DFT results

At the r2SCAN level, GaZrSbO6 in P42nm shows a 4s orbital population per Ga atom (occupied states) of 0.5, a centroid of the occupied Ga 4s PDOS (E<sub>VBM</sub> = 0) of -6.12 eV, a 4p orbital population per Ga atom (occupied states) of 0.7, a centroid of the occupied Ga 4p PDOS (E<sub>VBM</sub> = 0) of -4.01 eV, a 4d orbital population per Zr atom (occupied states) of 1.7 and a centroid of the occupied Zr 4d PDOS (E<sub>VBM</sub> = 0) of -3.47 eV. According to r2SCAN, CuPdNb in No. 187 has a 4d orbital population per Nb atom (occupied states) of 4.3, a mean energy of the filled niobium 4d states measured from the Fermi level of -2.20 eV, a 4d orbital population per Pd atom (occupied states) of 9.2, a mean energy of the filled palladium 4d states measured from the Fermi level of -3.50 eV, a 3d orbital population per Cu atom (occupied states) of 9.7 and a mean energy of the filled copper 3d states measured from the Fermi level of -2.91 eV. At the r2SCAN+rVV10 level, the 119Sn Mössbauer resonance in Sn<sub>2</sub>PbBr<sub>6</sub> in No. 166 shows a Sn isomer shift relative to CaSnO<sub>3</sub> or SnO<sub>2</sub> of 4.27 mm/s, a nuclear quadrupole splitting of Sn of -0.18 mm/s, a V<sub>zz</sub> at the Sn nucleus of 2.22 ×10²¹ V/m² and a Sn-site field-gradient asymmetry parameter of 0.00. According to r2SCAN+rVV10 shifted to the HSE06 gap, Tl<sub>2</sub>SeS<sub>4</sub> in No. 12 has a refractive index (589 nm, nearly ⊥ bc plane) of 3.26, a refractive index along the b axis at 589 nm of 4.81 and a principal refractive index at 589 nm (axis inclined 7° to c) of 5.30.